Computed values

PBEsol ΔSCF on r2SCAN+rVV10 geometries run on hydroxylated α-cristobalite SiO2(101) (single silanols, 4.9 OH/nm²), C atom (bonded to 3 H and C; one of 4 alike) of intact adsorbed Ti(OEt)4, coverage 0.61 per nm² (remark: its lab check passed, but had no case like this) finished: core-level C 1s binding energy (from the vacuum level of the adsorbate-free surface, calibrated to one measured line) = 289.99 eV
PBEsol ΔSCF on r2SCAN+rVV10 geometries run on bare Ge(100) in the p(2×2) buckled-dimer reconstruction, C atom (in C6H18HfN3; bonded to 3 H and N; one of 6 alike) of the adsorbed product of the step Hf(NMe2)4 → Hf(NMe2)3* + NMe2*, coverage 0.78 per nm² (remark: its lab check passed, but had no case like this; the product may have lower forms) finished: core-level C 1s binding energy (from the vacuum level of the adsorbate-free surface, calibrated to one measured line) = 290.49 eV
r2SCAN ΔSCF on r2SCAN+rVV10 geometries run on amorphous HfO2 with 6.7 OH per nm², C atom (in C2F3O2; bonded to 2 O and C) of reacted CF3COOH (split into C2F3O2 (on Hf) and H (on O)), coverage 0.84 per nm² (remark: its lab check passed, but had no case like this; one small patch, and a learned potential made the glass; other products may be lower; less sure, as electrons probably drifted into a level that the hole pulls down) finished: core-level C 1s binding energy (from the vacuum level of the adsorbate-free surface, calibrated to one measured line) = 293.59 eV
HSE06 ΔSCF on r2SCAN+rVV10 geometries run on pristine (0001) facet of α-phase Al2O3, C atom (bonded to 3 H and C; one of 4 alike) of intact adsorbed Si(OEt)4, coverage 0.73 per nm² (remark: its lab check passed, but had no case like this) finished: core-level C 1s binding energy (from the vacuum level of the adsorbate-free surface, calibrated to one measured line) = 291.12 eV
r2SCAN ΔSCF on r2SCAN+rVV10 geometries run on bare Mo(110), C atom (bonded to H, 2 C and Ru; one of 4 alike) of intact adsorbed (benzene)(1,3-cyclohexadiene)ruthenium, coverage 0.89 per nm² (remark: its lab check passed, but had no case like this; partly dissociated, with a bond stretched by over 18%) finished: core-level C 1s binding energy (from the Fermi level, calibrated to one measured line) = 284.46 eV
PBEsol ΔSCF on r2SCAN+rVV10 geometries run on Ru(0001) fully covered with fcc-site H, C atom (in C9H24NO3Si, which has no bond to the surface; bonded to 2 H, O and C; 4.1 Å above the adsorbate-free surface's top heavy atom; one of 2 alike) of reacted (3-aminopropyl)triethoxysilane (turned into C9H24NO3Si (with H from the slab, with no bond to the surface)), coverage 0.63 per nm² (remark: its lab check passed, but had no case like this; other products may be lower; the hole is probably overscreened in this small cell) finished: core-level C 1s binding energy (from the Fermi level, calibrated to one measured line) = 287.09 eV
RPBE ΔSCF on r2SCAN+rVV10 geometries run on adsorbate-free Cu(111), C atom (in C6H15InN; bonded to 3 H and In) of reacted (3-dimethylaminopropyl)dimethylindium (split into C6H15InN (on Cu) and CH3 (on Cu)), coverage 1.14 per nm² (remark: its lab check passed, but had no case like this; other products may be lower) finished: core-level C 1s binding energy (from the Fermi level, calibrated to one measured line) = 283.44 eV
r2SCAN ΔSCF on r2SCAN+rVV10 geometries run on ZrO2(-111) (monoclinic, hydroxylated, bridging OH at 4.5 nm⁻²), C atom (in C6H6N; bonded to H and 2 C, and to Zr of the surface) of the adsorbed product of the step OH* + aniline → NHPh* + H2O, coverage 0.75 per nm² (remark: its lab check passed, but had no case like this; the product may have lower forms) finished: core-level C 1s binding energy (from the vacuum level of the adsorbate-free surface, calibrated to one measured line) = 288.46 eV